Computed values

According to r2SCAN, Al substituting for Sc at the Σ11 (113)[1-10] symmetric tilt grain boundary in L12 Al3Sc (solute coverage of 1.81 nm⁻²) has a min. Al-Al interatomic distance, d_min of 2.73 Å, a shortest Al–Sc interatomic distance of 2.80 Å, a Bader charge on the aluminum solute of -0.08 e and an increase in normal expansion over the pure, solute-free grain boundary of -0.10 Å.
According to r2SCAN, the Σ77 (8-23)[11-2] symmetric tilt grain boundary in CsCl-type NiAl has a min. Al-Al interatomic distance, d_min of 2.68 Å, a shortest Al–Ni interatomic distance of 2.27 Å and a min. Ni-Ni interatomic distance, d_min of 2.34 Å.
At the r2SCAN level, the fcc Al Σ17[11̄0](334) symmetric tilt GB shows a min. Al-Al interatomic distance, d_min of 2.68 Å.
According to r2SCAN, the Σ3 (551̄)/(117)[11̄0] ATGB in CsCl-type RhAl has a min. Al-Al interatomic distance, d_min of 2.70 Å, a shortest Al–Rh interatomic distance of 2.42 Å and a min. Rh-Rh interatomic distance, d_min of 2.73 Å.